Calculated properties

crystal; symmetry; method; result; lab value
Nb2OsB2; P4/mnc; DFT (r2SCAN); "ρ_calc 11.05 g cm⁻³; energy relative to the most stable decomposition products 23 meV atom⁻¹; cohesive energy per atom 7.31 eV/atom; density of states at the Fermi level 0.45 per eV per atom"; -
cubic In8SbAs7; No. 216; r2SCAN+rVV10; "ρ_calc 5.62 g cm⁻³; energy relative to the most stable decomposition products 12 meV atom⁻¹; cohesive energy per atom 3.17 eV/atom; density of states at the Fermi level 0.00 per eV per atom"; -
Mg2AgAl; Fm-3m; DFT (r2SCAN); "ρ_calc 4.09 g cm⁻³; energy relative to the most stable decomposition products 93 meV atom⁻¹; cohesive energy per atom 2.51 eV/atom; density of states at the Fermi level 0.31 per eV per atom"; -
orthorhombic BaGa2Te2Se2; No. 66; r2SCAN+rVV10; "ρ_calc 5.08 g cm⁻³; energy relative to the most stable decomposition products 19 meV atom⁻¹; cohesive energy per atom 3.74 eV/atom"; -
monoclinic tridymite (SiO2); No. 9; DFT (r2SCAN); "ρ_calc 2.25 g cm⁻³; energy relative to the most stable decomposition products 7 meV atom⁻¹; cohesive energy per atom 6.46 eV/atom"; "SiO2 (cristobalite): cohesive energy 1845 kJ/mol; SiO2 (phase not stated): density 2.65 g/cm³ (crystalline)"
orthorhombic NaInCl4; No. 60; r2SCAN+rVV10; "ρ_calc 3.06 g cm⁻³; energy relative to the most stable decomposition products 6 meV atom⁻¹; cohesive energy per atom 3.19 eV/atom"; -
orthorhombic CaZrO3; No. 63; DFT (r2SCAN); "ρ_calc 4.55 g cm⁻³; energy relative to the most stable decomposition products 35 meV atom⁻¹; cohesive energy per atom 6.82 eV/atom"; CaZrO3 (perovskite type, Pnma): density 4.621 g/cm³ (X-ray cell volume)
cubic NaB6; No. 221; DFT-PBEsol; "ρ_calc 2.04 g cm⁻³; energy relative to the most stable decomposition products 74 meV atom⁻¹; density of states at the Fermi level 0.18 per eV per atom"; NaB6 (phase not stated): density 2.12 g/cm³ (300 K, pycnometric)
tetragonal BaAu2Zn2; No. 139; r2SCAN+rVV10; "ρ_calc 9.83 g cm⁻³; energy relative to the most stable decomposition products 18 meV atom⁻¹; cohesive energy per atom 3.16 eV/atom; density of states at the Fermi level 0.40 per eV per atom"; -
orthorhombic GaRuO4; No. 65; DFT (r2SCAN); "ρ_calc 6.24 g cm⁻³; energy relative to the most stable decomposition products 22 meV atom⁻¹; cohesive energy per atom 4.87 eV/atom; density of states at the Fermi level 0.11 per eV per atom"; -
monoclinic PSBr; No. 14; r2SCAN+rVV10; "ρ_calc 3.03 g cm⁻³; energy relative to the most stable decomposition products 17 meV atom⁻¹; cohesive energy per atom 2.98 eV/atom"; -
orthorhombic Tc2FeGe3; No. 65; DFT (r2SCAN); "ρ_calc 7.86 g cm⁻³; energy relative to the most stable decomposition products 174 meV atom⁻¹; cohesive energy per atom 4.81 eV/atom; density of states at the Fermi level 0.70 per eV per atom"; -
trigonal Zr3Te2S4; No. 156; HSE06+D3; "ρ_calc 5.15 g cm⁻³; energy relative to the most stable decomposition products 39 meV atom⁻¹"; -
monoclinic InNbO4; No. 12; DFT (r2SCAN); "ρ_calc 5.26 g cm⁻³; energy relative to the most stable decomposition products 45 meV atom⁻¹; cohesive energy per atom 5.81 eV/atom"; -
monoclinic Sc6GeSe5; No. 12; DFT (r2SCAN); "ρ_calc 4.96 g cm⁻³; energy relative to the most stable decomposition products 0 meV atom⁻¹; cohesive energy per atom 5.11 eV/atom; density of states at the Fermi level 0.51 per eV per atom"; -
SrLaNi8B2; P6/mmm; DFT (LDA); "ρ_calc 8.18 g cm⁻³; energy relative to the most stable decomposition products -14 meV atom⁻¹; density of states at the Fermi level 0.31 per eV per atom"; -
monoclinic Ag3O4; No. 14; DFT (r2SCAN); "ρ_calc 7.03 g cm⁻³; energy relative to the most stable decomposition products 42 meV atom⁻¹; cohesive energy per atom 2.93 eV/atom; density of states at the Fermi level 0.38 per eV per atom"; -
orthorhombic SrAu2Ga; No. 62; DFT (r2SCAN); "ρ_calc 10.34 g cm⁻³; energy relative to the most stable decomposition products 29 meV atom⁻¹; cohesive energy per atom 3.52 eV/atom; density of states at the Fermi level 0.23 per eV per atom"; -
rhombohedral MnPd4Al3; No. 166; DFT (r2SCAN); "ρ_calc 8.10 g cm⁻³; energy relative to the most stable decomposition products 20 meV atom⁻¹; cohesive energy per atom 4.61 eV/atom; density of states at the Fermi level 0.32 per eV per atom"; -
tetragonal SmUN2; No. 123; DFT (r2SCAN); "ρ_calc 11.21 g cm⁻³; energy relative to the most stable decomposition products 57 meV atom⁻¹; density of states at the Fermi level 0.43 per eV per atom"; -
double perovskite Ba2NiMoO6; -; DFT (r2SCAN); "ρ_calc 6.69 g cm⁻³; energy relative to the most stable decomposition products -24 meV atom⁻¹; cohesive energy per atom 5.66 eV/atom"; -
hexagonal Laves phase ZrAl2; -; DFT (r2SCAN); "ρ_calc 4.57 g cm⁻³; cohesive energy per atom 4.90 eV/atom; density of states at the Fermi level 0.302 per eV per atom"; density 4.561 g/cm³ (X-ray density)
hexagonal GdPt2In; No. 194; DFT (r2SCAN); "ρ_calc 13.42 g cm⁻³; energy relative to the most stable decomposition products -26 meV atom⁻¹; cohesive energy per atom 5.48 eV/atom; density of states at the Fermi level 0.48 per eV per atom"; -
tetragonal Y4CS3; No. 139; DFT (r2SCAN); "ρ_calc 4.77 g cm⁻³; energy relative to the most stable decomposition products 62 meV atom⁻¹; cohesive energy per atom 6.00 eV/atom; density of states at the Fermi level 0.30 per eV per atom"; -
tetragonal Np2Ni3P4; No. 115; DFT (r2SCAN); "ρ_calc 9.21 g cm⁻³; energy relative to the most stable decomposition products -2 meV atom⁻¹; cohesive energy per atom 5.05 eV/atom; density of states at the Fermi level 0.40 per eV per atom"; -
NaBa7Sr8(O2)16; P1; r2SCAN0; "ρ_calc 4.96 g cm⁻³; energy relative to the most stable decomposition products 36 meV atom⁻¹"; -
NbV3C2; Imma; DFT (r2SCAN); "ρ_calc 6.30 g cm⁻³; energy relative to the most stable decomposition products 101 meV atom⁻¹; cohesive energy per atom 6.42 eV/atom; density of states at the Fermi level 0.65 per eV per atom"; -
ScTi16Fe15; Fm-3m; DFT (r2SCAN); "ρ_calc 6.18 g cm⁻³; energy relative to the most stable decomposition products 55 meV atom⁻¹; cohesive energy per atom 4.81 eV/atom; density of states at the Fermi level 0.50 per eV per atom"; -
rhombohedral Ni3In2Se2; No. 166; DFT (r2SCAN); "ρ_calc 7.80 g cm⁻³; energy relative to the most stable decomposition products 27 meV atom⁻¹; cohesive energy per atom 3.76 eV/atom; density of states at the Fermi level 0.53 per eV per atom"; -
C4N5S3; P-1; r2SCAN+rVV10; "ρ_calc 2.17 g cm⁻³; energy relative to the most stable decomposition products 361 meV atom⁻¹; cohesive energy per atom 5.00 eV/atom"; -
hexagonal CaTa3NbO11; No. 182; DFT (r2SCAN); "ρ_calc 6.86 g cm⁻³; energy relative to the most stable decomposition products 3 meV atom⁻¹; cohesive energy per atom 7.14 eV/atom"; -
Ba4BiAu7F32; P1; DFT (r2SCAN); "ρ_calc 6.21 g cm⁻³; energy relative to the most stable decomposition products 19 meV atom⁻¹; cohesive energy per atom 3.63 eV/atom"; -